DFT results

compound  symmetry  theory  atomic volume [Å3/atom]
rhombohedral KRhF₆  R3̄m, rhombohedral  r2SCAN  14.7